Crystal  Space group  System  Method  Remark  Lowest Γ-point phonon frequency excluding acoustic modes (imaginary reported as negative) [cm⁻¹]
1T-titanium diselenide  P3̄m1  +3% biaxial strain in the (0001) plane, other dimensions held  DFT (LDA)  -  140.8
monoclinic indium monoselenide  -  -  vdW-DF-cx  -  48.01
TiSi  Cmmm  +2% uniaxial strain along [010], other dimensions held  DFT-PBE  -  105.2
alpha-tin selenide  Pnma  +1.2% shear strain between [001] and [100]  rVV10  -  23.73
Cs₃BrI₂  P4/mmm  +1.5% biaxial strain in the (001) plane, other dimensions held  MACE-MPA-0 (machine-learned potential)  -  17.06
HgIn  R3̄m  +2.4% biaxial strain in the (0001) plane  DFT (r2SCAN)  doubtful: the k-mesh, or the interpolation on it, may be too coarse  67.32
sinoite (disilicon dinitride oxide)  -  -1.2% biaxial strain in the (010) plane  PET-OMAD-S+D3(BJ) (machine-learned potential)  -  235.5
CdZnS2  P3m1  +1.5% biaxial strain in the (0001) plane  DFT-PBE  -  36.13
Cr₃TaNb₂C₆  P6̄  -  PET-OMat-S (machine-learned potential)  -  140.7
tetragonal perovskite barium titanate  -  -2% uniaxial strain along [100]  DFT (r2SCAN)  -  -144.7
tantalum pentoxide (Ta₂O₅)  Cmmm  -0.8% biaxial strain in the (001) plane  PET-OMAD-S (machine-learned potential)  -  -27.58
BaAlGeH  P3m1  -  DFT-PBEsol  -  111.0
Mo₂S₃Te  P3m1  -0.75% uniaxial strain along [0001]  PET-OMat-S+D3(BJ) (machine-learned potential)  -  31.06
InGaO3  R3c  -  DFT-PBE  -  126.9
GeSn₅C₂  R3m  -  PET-MAD-S 1.6 (machine-learned potential)  -  13.67
Ga₃PAs₂  P3m1  +1.5% biaxial strain in the (0001) plane, other dimensions held  GFN1-xTB (tight binding)  -  47.69
Na3ScF2I4  I4/mmm  -  PET-MAD-S 1.6 (machine-learned potential)  -  -71.94
ScTeCl  -  nanosheet, +1% biaxial strain in its plane  PET-MAD-S 1.6 (machine-learned potential)  -  123.0
TiMoCoAl  Pmmm  -  PET-OMat-S (machine-learned potential)  -  104.0
Fe₂CoPt  Cmcm  -  EAM (force field)  -  78.79
HfSnSe4  Imma  -  DFT (r2SCAN)  -  26.33
TiSiC₂  P3m1  -  SevenNet-0 (machine-learned potential)  -  66.05
sodium alanate (NaAlH₄)  P4₂/nmc  -  MACE-MPA-0 (machine-learned potential)  -  -405.8
ScBiAl₂O₆  R3  -  PET-OMat-S (machine-learned potential)  -  132.8